Calculated properties

formula  space group  system  theory  remark  result
monoclinic Mg3Zn2O5  C2/m  neutral Mg_Zn, 30-atom cell, from the pure elements  PBE+D3(BJ)  doubtful: it includes the strain energy of another functional's geometry  formation energy -2.99 eV
wurtzite cadmium telluride  P6_3mc  (11-20) slab, 13.8 Å film  SCAN  doubtful: it includes the strain energy of another functional's geometry  surface energy γ 0.23 J/m²
orthorhombic Si2SnGe  Pmm2  neutral Ge_Sn (site 2 of 2), 24-atom cell, from the pure elements  PET-OMAD-S (machine-learned potential)  -  formation energy -0.21 eV
trigonal GaAlPSb  P3m1  (11-20) slab, 8.2 Å film  PBEsol  -  electron affinity (EA) 3.90 eV
Mn5Si3-type pentaniobium trisilicide  -  neutral Nb_i, 32-atom cell, Si-rich  PET-MAD-S 1.6 (machine-learned potential)  -  formation energy 3.74 eV
hexagonal Ti2Fe3Ga  P6_3/mmc  -  LDA  doubtful: it includes the strain energy of another functional's geometry  formation enthalpy -0.41 eV per atom
zircon-type yttrium orthovanadate  -  (1 1 0) slab, 5.0 Å film  PBEsol  -  valence band maximum below the vacuum level 7.57 eV
monoclinic Ga5P4As  Cm  (0 1 0) slab, 5.8 Å film  HSE06@PBE  -  valence band maximum below the vacuum level 5.74 eV